DFT (LDA) run on IrPd (I4_1/amd), in the unit cell of IrNi finished: density of states within about 0.2 eV of the Fermi level = 0.839 states/eV per atom, mean Fermi velocity = 5.132 10⁵ m/s
MS2 run on AgBaZn6 (P4/mmm) finished: density of states within about 0.2 eV of the Fermi level = 0.492 states/eV per atom
r²SCAN+D4 run on AlAsGa3N3 (Pm) finished: density of states within about 0.2 eV of the Fermi level = 0.039 states/eV per atom
DFT-HSE06 run on InPu2Rh2 (P4/mbm), shear strain of +3% between the [110] and [001] directions finished: density of states within about 0.2 eV of the Fermi level = 0.397 states/eV per atom, spin polarisation near the Fermi level = 10.74 %, largest spin moment on one atom = 4.679 μB
DFT-r2SCAN run on Fe4GaIr2Sn (P-4m2) finished: density of states within about 0.2 eV of the Fermi level = 0.627 states/eV per atom, spin polarisation near the Fermi level = -41.65 %, shear modulus (Hill average) = 48.53 GPa, Young's modulus (Hill average) = 134.0 GPa, elastic constant C11 = 294.9 GPa, elastic constant C12 = 80.53 GPa
DFT-PBEsol run on NiSi2TiV2 (R-3m), biaxial ε∥ = -4.5%, (0001) plane (remark: doubtful: the average over energy may be far from the value at the Fermi level itself, and can even change the other way) finished: density of states within about 0.2 eV of the Fermi level = 1.007 states/eV per atom
rSCAN run on cubic Laves phase GdMg2 finished: density of states within about 0.2 eV of the Fermi level = 0.937 states/eV per atom, spin polarisation near the Fermi level = 16.28 %, largest spin moment on one atom = 7.191 μB
DFT-HSE06 run on AgAl2Ni6 (Fmmm) (remark: doubtful: it relaxed to a cell whose proportions differ from the given one's by over 8%) finished: density of states within about 0.2 eV of the Fermi level = 0.429 states/eV per atom
DFT-PBEsol run on Pt3Ta2 (P3m1), at 12 GPa finished: density of states within about 0.2 eV of the Fermi level = 0.767 states/eV per atom
DFT-HSE06 run on SrCu2PbSb2 (P-3m1) finished: density of states within about 0.2 eV of the Fermi level = 0.079 states/eV per atom, shear modulus (Hill average) = 30.77 GPa, Young's modulus (Hill average) = 77.31 GPa, elastic constant C11 = 112.2 GPa, elastic constant C12 = 41.13 GPa, elastic constant C13 = 32.00 GPa
OFR2 run on B3Ru2 (P6_3/mmc), biaxial ε∥ = +1%, (11-20) plane finished: density of states within about 0.2 eV of the Fermi level = 0.209 states/eV per atom, energy relative to the unstrained cell = 3.803 meV/atom, mean in-plane stress, positive in tension = 6.643 GPa
DFT-HSE06 run on Ba2CuF2O2 (I4/mmm), at 8 GPa finished: density of states within about 0.2 eV of the Fermi level = 0.077 states/eV per atom